Simulation summary

Within optPBE-vdW, a vanadium-on-manganese substitution in MnPd5S (P4/mmm) (substituted fraction x = 1/4) (remark: doubtful: it includes the strain energy of another functional's geometry) is found to have a substitution energy of 0.20 eV.

A zirconium-on-tantalum substitution in ScTaRuIr (F-43m) (substituted fraction x = 1/8) was studied in PET-OMAD-S (machine-learned potential), where its substitution energy equals -0.97 eV.

Within MACE-MPA-0 (machine-learned potential), B substituting for Te in Zr5Te4 (I4/m) (1 in 12) is found to have a substitution energy of 2.28 eV.

Within HSE06, a germanium-on-arsenic substitution (site 2 of 2) in Cs2Mo3As3 (P-6m2) (substituted fraction x = 1/12) is found to have a substitution energy of 1.13 eV.

A gallium-on-aluminum substitution in AgAlSSe (I2_12_12_1) (substituted fraction x = 1/8) was studied in MACE-MPA-0 (machine-learned potential), where its substitution energy equals 0.78 eV.

A tin-on-antimony substitution (next to 6 Zr) in HfZrBiSb (P-3m1) (substituted fraction x = 1/8) was studied in r²SCAN, where its substitution energy equals 0.57 eV.

A carbon-on-boron substitution in LaNi4B (P6/mmm) (substituted fraction x = 1/6) was studied in r2SCAN+SOC (remark: doubtful: it includes the strain energy of another functional's geometry), where its substitution energy equals 1.13 eV.

Within r²SCAN, an indium-on-gallium substitution (site 1 of 2) in Mg2Ga (P31c) (substituted fraction x = 1/18) is found to have a substitution energy of 0.35 eV.